First-principles data

Crystal; Symmetry; Case; Functional; net magnetization [μB per atom]
HfCo2In; No. 225; -; r²SCAN; 0.29
TaVPt6; No. 65; +0.8% (001) biaxial strain; vdW-DF; 0.12